Simulation summary

Within hybrid DFT (HSE06), BaSeI in Immm is found to have a calculated band gap of 3.15 eV. Co₂AlSi in Fm-3m was studied in HISS, where its elastic constant C44 equals 129.0 GPa, its largest spin moment on one atom equals 0.970 μB, its Poisson's ratio (Hill average) equals 0.264, its longitudinal speed of sound in a polycrystal equals 7.418 km/s, its transverse speed of sound in a polycrystal equals 4.199 km/s and its elastic Debye temperature equals 631.8 K. ordered GaTe₀.₁₂₅Se₀.₈₇₅ in P3m1 was studied in GLLB-SC, where its hole mass (harmonic mean over directions) equals 0.287 m_e. Within TASK, Li2Ga2Se3S in C2 is found to have a hole mass (harmonic mean over directions) of 0.618 m_e. Sr6AsN in C2/m was studied in PET-MAD-S 1.6 (machine-learned potential), where its lowest optical phonon at the zone centre (negative if imaginary) equals 54.96 cm⁻¹. copper gallium diselenide in P-4m2 was studied in r2SCAN+D3(BJ) (remark: doubtful: it includes the strain energy of another functional's geometry), where its energy of formation equals -0.55 eV per atom. In the lab, CuGaSe2 (I-42d) shows a formation enthalpy of -316.6 kJ/mol. YSH in P-6m2 (+0.8% biaxial strain in the (11-20) plane) was studied in DFT-PBEsol, where its energy relative to the unstrained cell equals 1.218 meV/atom and its mean in-plane stress, positive in tension equals 1.768 GPa. Within HISS, AgHg2GaO4 in I-42m is found to have a volume of 15.3 Å³ per atom. Within SevenNet-0 (machine-learned potential), scandium oxysulfide in P-3m1 is found to have a lowest optical phonon at the zone centre (negative if imaginary) of 171.0 cm⁻¹. ordered Mg₀.₂₅Cd₀.₇₅Se in P-43m was studied in DFT-PBEsol, where its highest zone-centre vibration of the computed cell equals 274.6 cm⁻¹. Within DFT (LDA), AlSBr in Pmn21 (on the lattice of GaSBr) is found to have a calculated band gap of 2.42 eV. bismuth sulfobromide in P2₁/m (+1.6% biaxial strain in the (100) plane) was studied in MACE-MPA-0+D3(BJ) (machine-learned potential), where its lowest optical phonon at the zone centre (negative if imaginary) equals 40.24 cm⁻¹.